Within r2SCAN+rVV10, Sc$_{3}$Si$_{4}$Bi$_{3}$ [P6$_{3}$/mmc] is found to have a net magnetic moment μ of 0.00 μB/atom.
Within r²SCAN, Y5Si2 [P21/m] (remark: the magnetic order is undecided) is found to have a net magnetic moment μ of 0.52 μB/atom.
Nb$_{2}$TiMg [Pm] was studied in r²SCAN (remark: the magnetic order is undecided), where its net magnetic moment μ equals 0.04 μB/atom.
AuPt$_{2}$Pd [Pmmn] was studied in r²SCAN, where its net magnetic moment μ equals 0.00 μB/atom.
GaVTi$_{2}$ [P$\bar{6}$m2] was studied in r²SCAN, where its net magnetic moment μ equals 0.00 μB/atom.
Within r²SCAN, NiVSi [P$\bar{6}$2m] is found to have a net magnetic moment μ of 0.00 μB/atom.
Ir$_{5}$Ta$_{2}$Si [Pbam] was studied in r²SCAN, where its net magnetic moment μ equals 0.00 μB/atom.
Within r²SCAN, Mo$_{2}$TaN$_{5}$ [Pca2$_{1}$] is found to have a net magnetic moment μ of 0.00 μB/atom.
Within r²SCAN, GaCoMn [P$\bar{3}$m1] is found to have a net magnetic moment μ of 0.00 μB/atom.
Within r²SCAN, Ca$_{7}$Cs$_{3}$Cl$_{2}$F$_{15}$ [Cmmm] is found to have a net magnetic moment μ of 0.00 μB/atom.
MnCoSrN$_{2}$ [C2/m] was studied in r²SCAN, where its net magnetic moment μ equals 0.00 μB/atom.
Within r²SCAN, GaCo$_{4}$Mn$_{2}$ [R$\bar{3}$m] is found to have a net magnetic moment μ of 1.81 μB/atom.
AlGe$_{2}$N$_{3}$ [Cc] was studied in r²SCAN, where its net magnetic moment μ equals 0.00 μB/atom.
Within r²SCAN, B$_{4}$N$_{4}$Se$_{3}$ [P2] is found to have a net magnetic moment μ of 0.00 μB/atom.
Within r²SCAN, Ga$_{2}$LuLaO$_{6}$ [Ibca] is found to have a net magnetic moment μ of 0.00 μB/atom.
VIrO$_{3}$ [Pm] was studied in r2SCAN+U (remark: the magnetic order is undecided), where its net magnetic moment μ equals 0.26 μB/atom.